Calculated properties

1. tetragonal Mn4 Po3 Se1 (I4̄2m), (110) surface, non-spin-polarized: DFT-r2SCAN surface energy 0.35 J/m2
2. monoclinic Ir26 Nb9 Zn9 (C2/m): DFT-r2SCAN formation energy -0.54 eV/atom